DFT results

Calculations on Ca on Al's site next to La on Al's site in α-Al2O3 (R-3c) (charge 0, spin 1/2, about C1 symmetry, nucleus: O with 3 Al at 1.86 to 1.96 Å and 1 Ca at 2.47 Å, with the most spin) with r²SCAN on HSE06 geometries (remark: in a test radical the isotropic part was over 25% off the all-electron value) yield a ¹⁷O isotropic hyperfine coupling constant of -77.2 MHz and an A<sub>dip</sub>(¹⁷O) (A∥ = A<sub>iso</sub> + 2A_dip) of -70.5 MHz. Calculations on Si<sub>Hf</sub>–Zr<sub>Hf</sub> in HfO<sub>2</sub> (Pca2<sub>1</sub>) (charge +1, spin 1/2, about C1 symmetry, nucleus: O with 1 Si at 1.78 Å, 1 Hf at 2.48 Å and 1 Zr at 2.71 Å, with the most spin) with PBEsol on HSE06 geometries (remark: the electron may be partly the host's own) yield a ¹⁷O isotropic hyperfine coupling constant of -30.1 MHz, an A<sub>dip</sub>(¹⁷O) (A∥ = A<sub>iso</sub> + 2A_dip) of -89.8 MHz, a ¹⁷O quadrupole coupling constant of -7.89 MHz and a N↑ − N↓ in the atom's Voronoi cell of 0.584 electrons.